Computed values

| Formula | System | Functional | Remark | Result |
|---|---|---|---|---|
| low-density amorphous InGaZnO4 (4.75 g/cm³) | O atom (bonded to 2 In, 1 Ga and 1 Zn; 2.57 Å from the defect) at interstitial H (charge -1; as H on metal; nearest metals Zn at 1.7 Å, In at 1.8 Å, Zn at 2.9 Å, In at 3.2 Å and Ga at 3.3 Å) | LAK on r2SCAN geometries | such values missed their lab check; a learned potential made the glass; usually not the lowest form at this charge; the sign means little, as η is near 1 | ¹⁷O quadrupole coupling C_Q (eQV_zz/h) 3.57 MHz |
| O2 on Co/Si-terminated CoSi2(110) | - | detailed balance with unit sticking on r2SCAN+rVV10//rev-vdW-DF2 | the same calculation in rev-vdW-DF2 missed its lab check on binding energies | base-10 logarithm of the desorption rate constant in s⁻¹ at 200 °C -16.3; base-10 logarithm of the desorption rate constant in s⁻¹ at 300 °C -10.7; base-10 logarithm of the desorption rate constant in s⁻¹ at 400 °C -6.7 |
| reaction SnF2(NH2)(g) + e⁻ → SnF(NH2)⁺(g) + F⁻(g) + e⁻ | - | PBE0-D3(BJ)//ωB97X-D3(BJ) | not checked against measurements | thermodynamic threshold energy at 0 K 8.69 eV |
| gaseous SeHEt | name: ethylhydridoselenium | PBE0-D3(BJ)//ωB97X-D3(BJ) | not checked against measurements | adiabatic ionization energy 8.68 eV |